First-principles data

crystal, space group, case, method, electron affinity [eV]
Gd3CuO6, P-1, "(01-1) surface, ending in half a plane of CuO2 over GdO, from the bulk band edges", HSE06, 4.52
ZnBaSiO4, "P6_3, hexagonal", "(11-20) face, terminated by a half-occupied layer of Ba over O, from the bulk band edges", HSE06, 0.50
ZnCaSbF, "P4/nmm, tetragonal", "(100) face, terminated by ZnCaSbF over ZnCaSbF, from the bulk band edges", HSE06, 2.81
InSbS4, Imma, "(010) surface, ending in half a plane of SbS2 over S, from the bulk band edges", HSE06, 6.26
ZnBi2F12, "P-1, triclinic", "(001) face, terminated by F over F and F, from the bulk band edges", r2SCAN+rVV10, 8.12
antifluorite Rb2O, "Fm-3m, cubic", "(110) face, terminated by a half-occupied layer of Rb2O over Rb2O, from the bulk band edges", HSE06, -0.11
half-Heusler SnNiTh, -, "(100) face, terminated by a half-occupied layer of Ni over ThSn, from the bulk band edges", r²SCAN, 3.62
LaOS, "Cmce, orthorhombic", "(110) face, terminated by La over S, from the bulk band edges", HSE06, 1.18
CrAuS2, "R-3m, rhombohedral", "(01-12) face, terminated by S over AuCr, from the bulk band edges", r²SCAN, 4.59
CaGeSiO5, C2/c, "(100) surface, ending in O over O and CaGeSiO, from the bulk band edges", r²SCAN, 2.73
MgMnGa4Se8, P-4, "(100) surface, ending in Se over half a plane of Se and MnGa2, from the bulk band edges", HSE06, 4.27
C14H10Li2O6, "P2_1/c, monoclinic", "(001) face, terminated by H over H, H and O, from the bulk band edges", r2SCAN+rVV10, 3.46
Ni3O4, Cmmm, "(111) surface, ending in Ni over O, from the bulk band edges", HSE06, 3.96
GeBr2F10, "P2_1/c, monoclinic", "(010) face, terminated by F over F and Br, from the bulk band edges", r2SCAN+rVV10, 4.96
ZnBa2TeO6, "Fm-3m, cubic", "(110) face, terminated by 2 O over Ba2ZnTeO2, from the bulk band edges", HSE06, 4.73
Ag2HgGeSe2S2, Fmm2, "(010) surface, ending in half a plane of Ag over Se, from the bulk band edges", HSE06, 5.63